DFT results

With r2SCAN, we obtain for Ga_Si (site 2 of 6) in ordered Si₀.₅Ge₀.₅ (space group Cm, monoclinic) (1 in 18) (remark: doubtful: it includes the strain energy of another functional's geometry) a substitution energy E_sub of 0.39 eV.